Calculated properties

r2SCAN+rVV10 run on Rb2TlBr5 (I4mm, tetragonal) finished: avg. Bader vol. (Rb) = 30.9 Å³, avg. Bader vol. (Tl) = 21.7 Å³, avg. Bader vol. (Br) = 40.6 Å³
r2SCAN run on NaTcF6 (R-3, rhombohedral) finished: Curie point Tc = 5.6 K, molecular-field ordering temperature = 7.4 K, ΘCW = 7.4 K, magnon bandwidth W = 3.2 meV, spin-wave stiffness coefficient = 8.8 meV Å², Aex = 0.06 pJ/m